Gd3GaO6 (Cmc21), carriers: electrons; HSE06 with spin-orbit coupling where it matters, over all directions (remark: without spin-orbit coupling); mean electron mass: 0.47 electron masses
BeZnSi2N4 (I-4); DFT-r2SCAN; mean electron mass: 0.45 electron masses
beta-CdP2 (P43212); r²SCAN, without spin-orbit coupling, over all directions; mean electron mass: 0.63 electron masses
Sc4Y3LaO12 (Pm); HSE06 with spin-orbit coupling where it matters, over all directions; mean electron mass: 2.18 electron masses
magnesium selenate (MgSeO4) (Cmcm); DFT-r2SCAN; mean electron mass: 0.55 electron masses
2H-CuScO2 (P63/mmc); r²SCAN, without spin-orbit coupling, over all directions; mean electron mass: 1.16 electron masses
AlCdSbTe (R3m); r²SCAN+rVV10, without spin-orbit coupling, over all directions; mean electron mass: 0.11 electron masses
calcium indate (CaIn2O4) (Fd-3m); HSE06 with spin-orbit coupling where it matters, over all directions; mean electron mass: 0.33 electron masses
tetragonal zircon bismuth vanadate (I41/amd); HSE06 with spin-orbit coupling where it matters, over all directions; mean electron mass: 1.37 electron masses
K2MgZnF6 (Fm-3m); r²SCAN+rVV10; mean electron mass: 0.54 electron masses
bismuth tungstate (Bi2WO6) (Aea2); r²SCAN+rVV10; mean electron mass: 1.48 electron masses
brownmillerite dicalcium aluminate; HSE06 with spin-orbit coupling where it matters, over all directions; mean electron mass: 0.49 electron masses
Sr2CoNbO6 (Fm-3m); r²SCAN+U, without spin-orbit coupling, over all directions; mean electron mass: 0.62 electron masses
TaZrN3 (Pnma), carriers: electrons; HSE06 with spin-orbit coupling where it matters, over all directions; mean electron mass: 0.77 electron masses
BiScTeO6 (P-31c); r²SCAN+rVV10; mean electron mass: 0.57 electron masses
SrTeS3 (Pna21); r²SCAN+rVV10, without spin-orbit coupling, over all directions; mean electron mass: 0.67 electron masses
zincite (zinc oxide); r²SCAN, without spin-orbit coupling, over all directions; mean electron mass: 0.21 electron masses [measured: electron mass = 0.24 m_e (298 K)]
Cu2ZnSiS4 (Pmn21); r²SCAN, without spin-orbit coupling, over all directions; mean electron mass: 0.28 electron masses
BiGeTe3 (P-31m); r²SCAN+rVV10; mean electron mass: 0.20 electron masses
beta-tin selenide; r²SCAN, over all directions; mean electron mass: 0.19 electron masses
HgP (C2/m); r²SCAN, over all directions; mean electron mass: 0.27 electron masses
TlNaS3 (Cmc21); r²SCAN+rVV10, without spin-orbit coupling, over all directions; mean electron mass: 0.65 electron masses
tristrontium aluminate (Sr3Al2O6) (R-3m); r²SCAN+rVV10; mean electron mass: 0.43 electron masses
TiMgN2 (R-3m); HSE06 with spin-orbit coupling where it matters, over all directions; mean electron mass: 0.45 electron masses